triclinic Mg1 O9 Ti4 [P-1]; HSE; enthalpy of formation: -3.13 eV atom⁻¹
Zr3GeN2 [P63/mmc]; r²SCAN; shear modulus μ: 102 GPa; E-modulus: 260 GPa